Relaxed structures from a DFT study of the reaction O-H* + O-Mg(EtCp)* → (O)2Mg* + EtCpH (later ligand exchange; following O-H* + Mg(EtCp)2 → O-Mg(EtCp)* + EtCpH; the grafted Mg is bonded to one O and one OH of the surface) on amorphous SiO2 with 4.1 OH per nm²

They can include metastable forms, forms that only their symmetry keeps from distorting, and reference structures, such as a clean host or a free molecule. Many lattices were held, and may come from another functional. Learned potentials proposed many of the starting structures, and made any amorphous part.

A slab (7 C, 20 H, 1 Mg, 60 O and 29 Si atoms), relaxed in r2SCAN+rVV10 with the first 34 atoms held:
117
Lattice="12.0481 0 0 -0.1842 12.0409 0 0 0 25" pbc="T T F"
H 6.495 8.504 6
H 1.397 2.37 6.221
H 5.891 4.253 6.189
H 11.44 11.547 6.235
O 0.269 11.591 6.618
O 0.771 2.226 6.933
O 8.161 3.645 7.092
H 10.633 4.226 7.212
Si 6.606 3.958 7.436
Si 6.571 8.685 7.449
Si 0.771 0.764 7.654
O 7.192 10.182 7.744
H 2.94 4.14 7.884
Si 9.444 3.98 8.027
O 5.941 2.668 8.148
O 7.549 7.546 8.092
O 5.076 8.57 8.086
O 2.237 0.405 8.21
O 6.488 5.182 8.481
O 9.145 0.083 8.704
O 11.695 0.874 8.784
O 9.067 5.368 8.81
O 3.884 10.753 8.875
O 9.703 2.679 8.951
Si 7.654 6.183 8.968
Si 7.948 10.878 9.001
Si 3.326 0.06 9.347
Si 10.2 1.178 9.301
Si 4.285 9.267 9.312
O 8.806 9.659 9.647
O 2.968 8.441 9.835
O 6.863 11.426 10.101
O 5.329 9.28 10.562
O 2.308 11.819 10.685
Si 3.014 4.292 9.323
O 3.016 5.89 9.442
O 4.471 1.163 9.659
Si 5.362 2.515 9.667
O 4.38 3.747 9.993
O 1.799 3.583 10.13
O 7.35 6.415 10.55
Si 2.846 7.014 10.558
O 6.525 2.619 10.804
O 10.345 1.096 10.905
O 1.393 6.776 11.242
Si 9.197 9.492 11.219
O 11.728 3.278 11.539
O 10.674 10.035 11.515
Si 1.298 3.308 11.649
O 4.13 7.015 11.567
O 9.033 3.19 11.745
O 9.016 7.979 11.729
Si 7.098 11.495 11.704
Si 10.442 2.376 11.904
Si 4.956 8.391 11.903
Si 7.605 2.441 12.004
Si 7.674 7.095 11.978
Si 2.012 0.279 12.144
O 7.951 0.865 12.061
O 8.165 10.365 12.102
O 1.952 1.914 12.2
O 0.336 11.794 12.406
O 6.399 7.981 12.489
O 1.713 4.572 12.608
Si 1.177 6.117 12.715
O 5.833 11.318 12.696
O 3.959 9.24 12.842
Si 11.402 10.604 12.843
O 7.989 6.107 13.218
O 11.724 6.104 13.339
O 2.779 11.621 13.264
O 10.686 1.87 13.409
O 0.165 9.332 13.419
O 7.133 2.805 13.507
H 4.146 4.773 13.722
O 1.946 7.202 13.664
Si 3.368 10.263 13.95
O 10.331 11.272 13.892
Si 5.933 11.322 14.346
Si 1.146 8.449 14.369
Si 10.286 0.743 14.494
H 3.718 2.104 14.457
H 8.071 10.741 14.656
C 4.118 4.859 14.801
Si 8.23 6.521 14.786
O 7.186 10.402 14.844
O 6.181 0.785 14.874
O 8.736 1.017 14.871
Si 7.352 1.91 14.896
H 2.123 2.627 14.93
Si 11.375 6.389 14.927
O 2.27 9.496 14.869
O 4.589 10.657 14.921
O 9.811 6.673 15.038
H 7.347 8.687 15.009
H 4.835 6.948 15.154
C 3.148 2.495 15.308
O 7.384 7.76 15.309
O 0.171 7.705 15.434
C 4.465 6.012 15.552
C 3.693 3.839 15.701
O 11.257 0.822 15.784
H 8.144 4.446 15.792
O 11.739 5.097 15.839
O 7.688 5.312 15.752
H 2.705 0.521 16.083
O 7.209 2.877 16.126
Mg 5.95 4.335 16.118
H 0.601 5.009 16.143
H 11.235 1.618 16.321
C 3.132 1.466 16.43
H 4.143 1.264 16.797
C 4.289 5.711 16.923
C 3.812 4.369 17.016
H 2.525 1.806 17.274
H 4.465 6.385 17.751
H 3.565 3.849 17.933

A slab (7 C, 20 H, 1 Mg, 60 O and 29 Si atoms), relaxed in r2SCAN+rVV10 with the first 34 atoms held:
117
Lattice="12.0481 0 0 -0.1842 12.0409 0 0 0 25" pbc="T T F"
H 6.495 8.504 6
H 1.397 2.37 6.221
H 5.891 4.253 6.189
H 11.44 11.547 6.235
O 0.269 11.591 6.618
O 0.771 2.226 6.933
O 8.161 3.645 7.092
H 10.633 4.226 7.212
Si 6.606 3.958 7.436
Si 6.571 8.685 7.449
Si 0.771 0.764 7.654
O 7.192 10.182 7.744
H 2.94 4.14 7.884
Si 9.444 3.98 8.027
O 5.941 2.668 8.148
O 7.549 7.546 8.092
O 5.076 8.57 8.086
O 2.237 0.405 8.21
O 6.488 5.182 8.481
O 9.145 0.083 8.704
O 11.695 0.874 8.784
O 9.067 5.368 8.81
O 3.884 10.753 8.875
O 9.703 2.679 8.951
Si 7.654 6.183 8.968
Si 7.948 10.878 9.001
Si 3.326 0.06 9.347
Si 10.2 1.178 9.301
Si 4.285 9.267 9.312
O 8.806 9.659 9.647
O 2.968 8.441 9.835
O 6.863 11.426 10.101
O 5.329 9.28 10.562
O 2.308 11.819 10.685
Si 3.019 4.291 9.328
O 3.012 5.889 9.449
O 4.471 1.165 9.66
Si 5.369 2.515 9.671
O 4.391 3.752 9.99
O 1.817 3.579 10.154
O 7.333 6.407 10.544
Si 2.848 7.015 10.565
O 6.534 2.622 10.809
O 10.355 1.091 10.902
Si 9.198 9.482 11.218
O 1.402 6.773 11.264
O 11.739 3.27 11.549
O 10.683 10 11.519
O 4.133 7.021 11.571
Si 1.308 3.301 11.67
O 9.008 7.965 11.711
Si 7.104 11.496 11.704
O 9.05 3.184 11.761
Si 10.456 2.363 11.911
Si 4.956 8.397 11.905
O 7.97 0.863 12.036
Si 7.616 2.437 12.011
Si 7.66 7.094 11.964
Si 2.012 0.271 12.146
O 8.171 10.362 12.104
O 1.958 1.907 12.227
O 0.337 11.775 12.39
O 6.404 8 12.477
O 1.707 4.565 12.64
Si 1.184 6.113 12.737
O 5.846 11.338 12.71
Si 11.424 10.571 12.838
O 3.97 9.241 12.858
O 7.946 6.109 13.214
O 11.722 6.121 13.348
O 2.77 11.6 13.261
O 10.718 1.837 13.408
O 0.207 9.308 13.41
O 7.156 2.779 13.52
O 1.971 7.179 13.689
O 10.365 11.229 13.903
Si 3.373 10.261 13.964
H 3.907 3.714 14.384
Si 1.175 8.432 14.384
Si 5.933 11.337 14.362
Si 10.298 0.713 14.481
H 4.638 6.293 14.571
H 8.048 10.65 14.587
Si 8.206 6.636 14.745
O 8.733 0.912 14.81
O 9.742 7.137 14.817
O 6.191 0.793 14.912
Si 7.4 1.885 14.907
Si 11.228 6.534 14.864
O 2.288 9.482 14.894
O 7.161 10.377 14.855
O 4.583 10.681 14.934
H 3.382 1.498 15.003
H 7.159 8.663 15.06
C 4.12 4.242 15.305
O 7.174 7.714 15.295
C 4.516 5.607 15.399
O 0.183 7.695 15.443
O 11.248 0.98 15.765
H 1.902 2.095 15.764
H 8.622 4.651 15.789
O 11.134 5.225 15.817
O 7.971 5.369 15.769
C 2.845 1.572 15.951
H 11.904 4.665 15.952
O 7.386 2.831 16.152
Mg 6.264 4.357 16.229
H 2.607 0.553 16.272
H 11.096 0.484 16.572
C 4.039 3.703 16.616
C 4.683 5.92 16.77
C 3.689 2.289 16.996
H 4.603 1.703 17.165
H 4.968 6.885 17.169
C 4.398 4.742 17.52
H 3.162 2.305 17.957
H 4.404 4.658 18.6

A slab (7 C, 20 H, 1 Mg, 60 O and 29 Si atoms), relaxed in r2SCAN+rVV10 with the first 34 atoms held:
117
Lattice="12.0481 0 0 -0.1842 12.0409 0 0 0 25" pbc="T T F"
H 6.495 8.504 6
H 1.397 2.37 6.221
H 5.891 4.253 6.189
H 11.44 11.547 6.235
O 0.269 11.591 6.618
O 0.771 2.226 6.933
O 8.161 3.645 7.092
H 10.633 4.226 7.212
Si 6.606 3.958 7.436
Si 6.571 8.685 7.449
Si 0.771 0.764 7.654
O 7.192 10.182 7.744
H 2.94 4.14 7.884
Si 9.444 3.98 8.027
O 5.941 2.668 8.148
O 7.549 7.546 8.092
O 5.076 8.57 8.086
O 2.237 0.405 8.21
O 6.488 5.182 8.481
O 9.145 0.083 8.704
O 11.695 0.874 8.784
O 9.067 5.368 8.81
O 3.884 10.753 8.875
O 9.703 2.679 8.951
Si 7.654 6.183 8.968
Si 7.948 10.878 9.001
Si 3.326 0.06 9.347
Si 10.2 1.178 9.301
Si 4.285 9.267 9.312
O 8.806 9.659 9.647
O 2.968 8.441 9.835
O 6.863 11.426 10.101
O 5.329 9.28 10.562
O 2.308 11.819 10.685
Si 3.019 4.294 9.325
O 3.015 5.892 9.445
O 4.47 1.165 9.659
Si 5.366 2.515 9.67
O 4.388 3.751 9.992
O 1.81 3.584 10.141
O 7.34 6.41 10.547
Si 2.845 7.015 10.562
O 6.532 2.618 10.806
O 10.351 1.093 10.903
Si 9.198 9.486 11.219
O 1.396 6.771 11.254
O 11.732 3.28 11.533
O 10.679 10.015 11.522
O 4.13 7.019 11.569
Si 1.3 3.307 11.656
O 9.009 7.971 11.719
Si 7.103 11.496 11.702
O 9.043 3.185 11.756
Si 10.453 2.371 11.905
Si 4.953 8.395 11.903
Si 7.612 2.437 12.008
Si 7.663 7.095 11.971
Si 2.014 0.276 12.146
O 7.964 0.862 12.051
O 8.169 10.363 12.103
O 1.948 1.91 12.207
O 0.341 11.777 12.405
O 6.399 7.994 12.481
O 1.706 4.568 12.625
Si 1.182 6.117 12.731
O 5.841 11.329 12.7
O 3.96 9.247 12.843
Si 11.409 10.587 12.847
O 7.957 6.112 13.22
O 2.781 11.622 13.268
O 10.721 1.855 13.402
O 11.728 6.112 13.358
O 0.176 9.32 13.431
O 7.143 2.789 13.512
H 4.212 4.737 13.731
O 1.963 7.199 13.671
O 10.34 11.258 13.898
Si 3.376 10.267 13.955
Si 1.165 8.441 14.381
Si 5.944 11.326 14.35
Si 10.302 0.744 14.488
H 3.852 2.048 14.494
H 8.074 10.666 14.542
C 4.205 4.823 14.811
Si 8.21 6.601 14.766
O 7.194 10.392 14.835
O 6.201 0.782 14.895
O 8.748 0.979 14.852
Si 7.381 1.902 14.905
H 2.253 2.574 14.95
Si 11.283 6.48 14.903
O 9.767 6.992 14.904
O 2.283 9.496 14.88
O 4.598 10.662 14.924
H 7.247 8.695 15.045
H 4.882 6.927 15.149
C 3.275 2.449 15.335
O 7.249 7.751 15.299
O 0.194 7.696 15.45
C 4.545 5.983 15.554
C 3.815 3.798 15.719
O 11.286 0.987 15.751
H 8.378 4.547 15.794
O 7.833 5.353 15.766
O 11.326 5.174 15.856
H 0.108 4.718 16.02
H 2.837 0.483 16.131
O 7.28 2.868 16.134
Mg 6.08 4.353 16.112
C 3.251 1.436 16.47
H 11.107 0.539 16.58
H 4.257 1.247 16.855
C 4.402 5.678 16.929
C 3.95 4.329 17.03
H 2.628 1.786 17.299
H 4.578 6.356 17.755
H 3.728 3.805 17.951

A slab (7 C, 20 H, 1 Mg, 60 O and 29 Si atoms), relaxed in r2SCAN+rVV10 with the first 34 atoms held:
117
Lattice="12.0481 0 0 -0.1842 12.0409 0 0 0 25" pbc="T T F"
H 6.495 8.504 6
H 1.397 2.37 6.221
H 5.891 4.253 6.189
H 11.44 11.547 6.236
O 0.269 11.59 6.618
O 0.771 2.226 6.933
O 8.161 3.645 7.092
H 10.634 4.226 7.212
Si 6.606 3.958 7.436
Si 6.571 8.685 7.449
Si 0.771 0.764 7.654
O 7.192 10.182 7.744
H 2.94 4.14 7.884
Si 9.444 3.98 8.027
O 5.941 2.668 8.148
O 7.549 7.546 8.092
O 5.076 8.57 8.086
O 2.237 0.405 8.21
O 6.488 5.182 8.481
O 9.145 0.083 8.704
O 11.695 0.874 8.784
O 9.067 5.368 8.81
O 3.884 10.753 8.875
O 9.703 2.679 8.951
Si 7.654 6.183 8.968
Si 7.948 10.878 9
Si 3.326 0.06 9.346
Si 10.2 1.178 9.301
Si 4.285 9.267 9.312
O 8.806 9.659 9.647
O 2.968 8.441 9.835
O 6.863 11.426 10.101
O 5.329 9.28 10.562
O 2.308 11.819 10.685
Si 3.015 4.293 9.325
O 3.015 5.89 9.444
O 4.47 1.164 9.659
Si 5.363 2.515 9.667
O 4.382 3.748 9.993
O 1.803 3.583 10.136
O 7.348 6.415 10.548
Si 2.846 7.014 10.56
O 6.527 2.62 10.802
O 10.345 1.094 10.904
O 1.393 6.776 11.244
Si 9.196 9.491 11.22
O 11.731 3.273 11.538
O 10.674 10.03 11.516
O 4.128 7.016 11.57
O 9.036 3.19 11.744
Si 1.299 3.307 11.654
O 9.014 7.978 11.729
Si 7.099 11.496 11.704
Si 10.444 2.373 11.904
Si 4.955 8.392 11.904
Si 7.607 2.442 12.002
Si 7.671 7.095 11.976
Si 2.011 0.28 12.144
O 7.953 0.866 12.057
O 8.166 10.366 12.103
O 1.957 1.916 12.209
O 0.332 11.798 12.394
O 6.399 7.984 12.487
O 1.705 4.573 12.616
Si 1.169 6.118 12.717
O 5.835 11.322 12.699
O 3.96 9.242 12.844
Si 11.408 10.603 12.839
O 7.979 6.103 13.215
O 11.713 6.113 13.335
O 2.769 11.616 13.267
O 10.687 1.867 13.409
O 0.182 9.337 13.411
O 7.137 2.805 13.505
O 1.944 7.195 13.67
H 4.016 4.794 13.898
O 10.344 11.268 13.896
Si 3.366 10.261 13.953
Si 5.93 11.327 14.349
Si 1.148 8.448 14.371
Si 10.287 0.739 14.493
H 3.697 2.084 14.58
H 8.064 10.752 14.686
Si 8.21 6.524 14.782
O 6.178 0.792 14.877
O 8.733 1.001 14.858
Si 7.358 1.909 14.891
Si 11.352 6.406 14.92
O 2.277 9.486 14.878
O 7.178 10.404 14.853
O 4.585 10.665 14.922
C 4.05 4.846 14.979
O 9.791 6.711 15.023
H 7.322 8.681 15.014
H 2.112 2.585 15.105
O 7.342 7.75 15.302
H 4.75 6.937 15.358
O 0.161 7.712 15.43
C 3.147 2.45 15.455
O 7.685 5.309 15.749
C 4.419 5.982 15.746
O 11.245 0.828 15.792
H 8.131 4.435 15.766
O 11.693 5.11 15.835
C 3.694 3.789 15.866
O 7.237 2.875 16.124
H 2.73 0.455 16.192
Mg 5.964 4.32 16.181
H 0.548 5.018 16.156
H 11.198 1.618 16.336
C 3.168 1.391 16.548
H 4.191 1.18 16.873
C 4.326 5.632 17.114
C 3.879 4.278 17.19
H 2.592 1.707 17.423
H 4.534 6.284 17.953
H 3.69 3.726 18.101

A slab (7 C, 20 H, 1 Mg, 60 O and 29 Si atoms), relaxed in r2SCAN+rVV10 with the first 34 atoms held:
117
Lattice="12.0481 0 0 -0.1842 12.0409 0 0 0 27.5" pbc="T T F"
H 6.495 8.504 6
H 1.397 2.37 6.221
H 5.891 4.253 6.189
H 11.44 11.547 6.235
O 0.269 11.591 6.618
O 0.771 2.226 6.933
O 8.161 3.645 7.092
H 10.633 4.226 7.212
Si 6.606 3.958 7.436
Si 6.571 8.685 7.449
Si 0.771 0.764 7.654
O 7.192 10.182 7.743
H 2.94 4.14 7.884
Si 9.444 3.98 8.027
O 5.941 2.668 8.148
O 7.549 7.546 8.092
O 5.076 8.57 8.086
O 2.237 0.405 8.21
O 6.488 5.182 8.481
O 9.145 0.083 8.704
O 11.695 0.874 8.784
O 9.067 5.368 8.81
O 3.884 10.753 8.875
O 9.703 2.679 8.951
Si 7.654 6.183 8.968
Si 7.948 10.878 9
Si 3.326 0.06 9.347
Si 10.2 1.178 9.301
Si 4.285 9.267 9.312
O 8.806 9.659 9.647
O 2.968 8.441 9.835
O 6.863 11.426 10.101
O 5.329 9.28 10.562
O 2.308 11.819 10.685
Si 3.015 4.293 9.324
O 3.015 5.89 9.444
O 4.47 1.164 9.659
Si 5.363 2.515 9.668
O 4.383 3.749 9.992
O 1.803 3.581 10.133
O 7.35 6.416 10.549
Si 2.847 7.015 10.559
O 6.526 2.618 10.804
O 10.343 1.095 10.905
O 1.395 6.777 11.245
Si 9.199 9.492 11.218
O 11.73 3.275 11.537
O 10.676 10.034 11.512
O 4.132 7.015 11.567
O 9.033 3.19 11.744
Si 1.299 3.306 11.651
O 9.018 7.98 11.73
Si 7.099 11.494 11.703
Si 10.442 2.376 11.903
Si 4.957 8.391 11.903
Si 7.606 2.442 12.005
Si 7.676 7.096 11.977
Si 2.012 0.28 12.144
O 7.95 0.865 12.064
O 8.167 10.365 12.101
O 1.956 1.915 12.204
O 0.334 11.798 12.402
O 6.401 7.983 12.489
O 1.71 4.572 12.611
Si 1.175 6.117 12.717
O 5.833 11.315 12.694
O 3.96 9.238 12.843
Si 11.404 10.605 12.84
O 7.99 6.106 13.216
O 11.72 6.105 13.338
O 2.775 11.617 13.264
O 10.685 1.87 13.409
O 0.171 9.336 13.416
O 7.137 2.806 13.509
O 1.944 7.199 13.669
H 4.114 4.727 13.754
O 10.333 11.271 13.889
Si 3.367 10.26 13.951
Si 5.933 11.319 14.344
Si 1.144 8.449 14.371
Si 10.288 0.741 14.493
H 3.716 2.065 14.51
H 8.069 10.732 14.652
C 4.096 4.823 14.832
Si 8.226 6.515 14.786
O 7.184 10.398 14.844
O 6.182 0.783 14.871
O 8.738 1.014 14.872
Si 7.354 1.907 14.895
Si 11.373 6.387 14.927
O 2.272 9.491 14.873
O 4.588 10.657 14.92
H 2.121 2.57 15.001
O 9.807 6.66 15.043
H 7.34 8.679 15.004
H 4.801 6.92 15.161
O 7.381 7.754 15.31
C 3.153 2.454 15.367
O 0.163 7.708 15.432
C 4.444 5.984 15.57
C 3.689 3.806 15.744
O 7.677 5.304 15.746
O 11.26 0.819 15.782
H 8.134 4.438 15.787
O 11.746 5.097 15.838
O 7.211 2.87 16.128
Mg 5.947 4.323 16.131
H 0.606 5.02 16.148
H 2.747 0.479 16.161
H 11.243 1.618 16.315
C 3.167 1.431 16.494
H 4.186 1.244 16.845
C 4.286 5.69 16.945
C 3.82 4.346 17.054
H 2.571 1.768 17.347
H 4.469 6.371 17.767
H 3.589 3.831 17.978

A slab (7 C, 20 H, 1 Mg, 60 O and 29 Si atoms), relaxed in r2SCAN+rVV10 with the first 34 atoms held:
117
Lattice="12.0481 0 0 -0.1842 12.0409 0 0 0 27.5" pbc="T T F"
H 6.495 8.504 6
H 1.397 2.37 6.221
H 5.891 4.253 6.189
H 11.44 11.547 6.235
O 0.269 11.591 6.618
O 0.771 2.226 6.933
O 8.161 3.645 7.092
H 10.633 4.226 7.212
Si 6.606 3.958 7.436
Si 6.571 8.685 7.449
Si 0.771 0.764 7.654
O 7.192 10.182 7.743
H 2.94 4.14 7.884
Si 9.444 3.98 8.027
O 5.941 2.668 8.148
O 7.549 7.546 8.092
O 5.076 8.57 8.086
O 2.237 0.405 8.21
O 6.488 5.182 8.481
O 9.145 0.083 8.704
O 11.695 0.874 8.784
O 9.067 5.368 8.81
O 3.884 10.753 8.875
O 9.703 2.679 8.951
Si 7.654 6.183 8.968
Si 7.948 10.878 9
Si 3.326 0.06 9.347
Si 10.2 1.178 9.301
Si 4.285 9.267 9.312
O 8.806 9.659 9.647
O 2.968 8.441 9.835
O 6.863 11.426 10.101
O 5.329 9.28 10.562
O 2.308 11.819 10.685
Si 3.014 4.3 9.332
O 3.019 5.896 9.478
O 4.472 1.161 9.66
Si 5.362 2.512 9.661
O 4.382 3.743 9.993
O 1.799 3.608 10.152
O 7.31 6.452 10.522
Si 2.844 7.028 10.586
O 6.547 2.611 10.771
O 10.362 1.107 10.901
Si 9.184 9.484 11.22
O 1.399 6.809 11.291
O 10.659 10.037 11.491
O 11.73 3.297 11.559
O 4.122 7.045 11.603
Si 1.297 3.337 11.673
O 9.011 7.968 11.735
Si 7.101 11.503 11.707
O 9.045 3.188 11.768
Si 10.458 2.373 11.919
Si 4.977 8.404 11.925
O 8.003 0.858 12.016
Si 7.618 2.425 11.973
Si 7.677 7.073 11.957
Si 2.002 0.31 12.129
O 8.136 10.338 12.111
O 1.968 1.944 12.21
O 0.312 11.847 12.349
O 6.408 7.935 12.531
O 1.691 4.603 12.642
O 5.858 11.397 12.737
Si 1.163 6.146 12.764
Si 11.417 10.628 12.79
O 4.023 9.279 12.888
O 8.01 5.929 13.042
O 0.259 9.384 13.31
O 2.749 11.639 13.25
O 10.732 1.837 13.407
O 11.701 6.179 13.368
O 7.064 2.751 13.452
O 1.938 7.219 13.727
O 10.349 11.247 13.864
Si 3.374 10.316 13.958
H 4.05 3.153 14.117
H 4.073 5.838 14.236
Si 1.151 8.518 14.351
H 7.947 10.339 14.411
Si 5.945 11.351 14.396
Si 10.291 0.71 14.478
Si 8.566 5.792 14.551
O 8.745 1.029 14.821
O 9.68 6.933 14.842
Si 7.373 1.918 14.855
O 9.216 4.371 14.923
Si 11.277 6.585 14.917
O 2.288 9.532 14.88
O 7.108 10.341 14.887
O 4.544 10.782 14.949
O 6.212 0.803 14.988
C 4.039 3.748 15.022
C 4.068 5.168 15.086
O 0.087 7.886 15.401
H 5.057 7.939 15.435
H 8.578 3.791 15.465
H 6.742 6.766 15.532
O 7.245 5.936 15.567
O 11.225 0.755 15.796
H 10.974 4.658 15.833
O 7.373 3.012 16.01
O 11.595 5.392 15.954
Mg 6.001 4.352 16.065
C 4.001 3.248 16.344
H 11.175 1.52 16.372
C 4.035 5.557 16.454
C 4.945 7.946 16.527
H 3.996 2.204 16.627
H 2.896 7.332 16.676
H 4.69 8.972 16.799
C 3.88 6.953 16.983
H 5.914 7.731 16.995
C 4.014 4.361 17.229
H 3.857 6.921 18.077
H 3.939 4.32 18.309

A slab (7 C, 20 H, 1 Mg, 60 O and 29 Si atoms), relaxed in r2SCAN+rVV10 with the first 34 atoms held:
117
Lattice="12.0481 0 0 -0.1842 12.0409 0 0 0 27.5" pbc="T T F"
H 6.495 8.504 6
H 1.397 2.37 6.221
H 5.891 4.253 6.189
H 11.44 11.547 6.235
O 0.269 11.591 6.618
O 0.771 2.226 6.933
O 8.161 3.645 7.092
H 10.633 4.226 7.212
Si 6.606 3.958 7.436
Si 6.571 8.685 7.449
Si 0.771 0.764 7.654
O 7.192 10.182 7.743
H 2.94 4.14 7.884
Si 9.444 3.98 8.027
O 5.941 2.668 8.148
O 7.549 7.546 8.092
O 5.076 8.57 8.086
O 2.237 0.405 8.21
O 6.488 5.182 8.481
O 9.145 0.083 8.704
O 11.695 0.874 8.784
O 9.067 5.368 8.81
O 3.884 10.753 8.875
O 9.703 2.679 8.951
Si 7.654 6.183 8.968
Si 7.948 10.878 9
Si 3.326 0.06 9.347
Si 10.2 1.178 9.301
Si 4.285 9.267 9.312
O 8.806 9.659 9.647
O 2.968 8.441 9.835
O 6.863 11.426 10.101
O 5.329 9.28 10.562
O 2.308 11.819 10.685
Si 3.019 4.297 9.329
O 3.049 5.894 9.454
O 4.473 1.159 9.655
Si 5.366 2.509 9.664
O 4.38 3.736 10
O 1.797 3.618 10.151
O 7.32 6.448 10.525
Si 2.851 7.019 10.562
O 6.534 2.606 10.791
O 10.348 1.099 10.901
O 1.388 6.786 11.224
Si 9.181 9.473 11.219
O 11.721 3.277 11.548
O 10.653 10.045 11.477
O 4.117 7.032 11.597
Si 1.285 3.33 11.666
O 9.015 7.962 11.733
Si 7.095 11.493 11.708
O 9.032 3.175 11.772
Si 10.443 2.363 11.924
Si 4.984 8.392 11.916
O 7.982 0.851 12.037
Si 7.607 2.421 11.997
Si 7.691 7.049 11.978
Si 1.997 0.307 12.127
O 8.133 10.33 12.112
O 1.973 1.945 12.21
O 0.303 11.857 12.333
O 6.41 7.927 12.519
O 1.66 4.606 12.634
Si 1.111 6.149 12.694
O 5.843 11.362 12.725
Si 11.405 10.64 12.774
O 4.011 9.255 12.876
O 8.024 5.924 13.062
H 4.671 4.397 13.254
O 11.657 6.218 13.284
O 0.253 9.402 13.295
O 2.735 11.622 13.251
O 10.722 1.823 13.409
O 7.054 2.747 13.48
O 1.9 7.222 13.657
Si 3.368 10.293 13.947
O 10.346 11.248 13.856
C 4.448 4.636 14.287
Si 1.126 8.515 14.321
H 7.862 10.173 14.292
H 3.591 6.582 14.362
Si 5.937 11.321 14.384
Si 10.271 0.7 14.48
Si 8.511 5.818 14.631
H 5.314 6.614 14.648
O 8.732 1.023 14.834
O 9.289 4.37 14.833
C 4.41 6.021 14.838
O 9.692 6.935 14.846
Si 7.353 1.895 14.88
Si 11.259 6.571 14.861
O 2.285 9.495 14.867
O 7.12 10.35 14.882
O 4.536 10.747 14.943
O 6.182 0.779 14.964
H 4.054 2.68 15.178
C 4.135 3.757 15.274
H 8.759 3.801 15.431
O 0.094 7.854 15.374
O 7.303 5.966 15.634
H 11.032 4.612 15.674
O 11.206 0.754 15.802
O 11.665 5.335 15.824
O 7.313 2.921 16.085
Mg 6.269 4.485 16.057
H 5.106 8.463 16.199
C 4.089 5.845 16.29
H 11.036 1.445 16.446
C 3.933 4.505 16.529
H 2.931 7.463 16.951
C 3.88 6.981 17.228
C 4.996 8.027 17.194
H 3.623 4.063 17.469
H 5.962 7.595 17.465
H 4.768 8.842 17.883
H 3.736 6.592 18.241

A slab (7 C, 20 H, 1 Mg, 60 O and 29 Si atoms), relaxed in r2SCAN+rVV10 with the first 34 atoms held:
117
Lattice="12.0481 0 0 -0.1842 12.0409 0 0 0 27.5" pbc="T T F"
H 6.495 8.504 6
H 1.397 2.37 6.221
H 5.891 4.253 6.189
H 11.44 11.547 6.235
O 0.269 11.591 6.618
O 0.771 2.226 6.933
O 8.161 3.645 7.092
H 10.633 4.226 7.212
Si 6.606 3.958 7.436
Si 6.571 8.685 7.449
Si 0.771 0.764 7.654
O 7.192 10.182 7.743
H 2.94 4.14 7.884
Si 9.444 3.98 8.027
O 5.941 2.668 8.148
O 7.549 7.546 8.092
O 5.076 8.57 8.086
O 2.237 0.405 8.21
O 6.488 5.182 8.481
O 9.145 0.083 8.704
O 11.695 0.874 8.784
O 9.067 5.368 8.81
O 3.884 10.753 8.875
O 9.703 2.679 8.951
Si 7.654 6.183 8.968
Si 7.948 10.878 9
Si 3.326 0.06 9.347
Si 10.2 1.178 9.301
Si 4.285 9.267 9.312
O 8.806 9.659 9.647
O 2.968 8.441 9.835
O 6.863 11.426 10.101
O 5.329 9.28 10.562
O 2.308 11.819 10.685
Si 3.014 4.293 9.325
O 3.013 5.891 9.446
O 4.471 1.164 9.659
Si 5.363 2.516 9.668
O 4.383 3.749 9.992
O 1.803 3.584 10.138
O 7.347 6.417 10.547
Si 2.846 7.015 10.562
O 6.527 2.621 10.805
O 10.346 1.095 10.904
Si 9.2 9.491 11.218
O 1.396 6.777 11.253
O 11.732 3.276 11.545
O 10.68 10.027 11.51
O 4.131 7.017 11.569
Si 1.301 3.307 11.657
O 9.016 7.978 11.728
Si 7.101 11.495 11.703
O 9.037 3.189 11.75
Si 10.445 2.373 11.907
Si 4.957 8.393 11.904
Si 7.607 2.441 12.007
Si 7.673 7.096 11.974
Si 2.014 0.279 12.144
O 7.953 0.865 12.057
O 8.172 10.367 12.102
O 1.956 1.914 12.207
O 0.338 11.792 12.401
O 6.403 7.989 12.485
O 1.713 4.572 12.62
Si 1.175 6.116 12.725
O 5.839 11.317 12.699
O 3.958 9.242 12.841
Si 11.411 10.595 12.836
O 7.978 6.101 13.21
O 11.719 6.109 13.344
O 2.779 11.62 13.265
O 10.692 1.858 13.409
O 0.18 9.326 13.408
O 7.137 2.799 13.512
O 1.95 7.192 13.678
O 10.342 11.258 13.889
H 4.006 4.955 13.997
Si 3.369 10.262 13.951
Si 5.937 11.318 14.349
Si 1.15 8.447 14.373
Si 10.293 0.728 14.491
H 3.753 2.134 14.515
H 8.072 10.712 14.641
Si 8.208 6.52 14.778
O 7.185 10.391 14.848
O 6.187 0.781 14.881
O 8.741 0.996 14.86
Si 7.364 1.899 14.896
Si 11.348 6.41 14.925
O 2.274 9.492 14.874
O 4.591 10.656 14.921
H 2.152 2.661 14.96
O 9.787 6.725 15.016
H 7.309 8.669 15.019
C 4.05 4.916 15.079
O 7.325 7.735 15.301
C 3.158 2.482 15.369
O 0.163 7.712 15.434
H 4.749 6.968 15.627
O 7.692 5.296 15.739
O 11.259 0.808 15.784
H 8.145 4.426 15.753
O 11.672 5.115 15.848
C 3.707 3.786 15.878
C 4.424 5.983 15.937
H 2.637 0.475 15.998
O 7.249 2.861 16.132
Mg 5.98 4.305 16.213
H 0.523 5.018 16.178
H 11.22 1.596 16.332
C 3.079 1.382 16.418
H 4.072 1.127 16.8
C 3.905 4.16 17.235
H 2.457 1.685 17.265
C 4.349 5.515 17.272
H 3.729 3.53 18.098
H 4.561 6.092 18.163
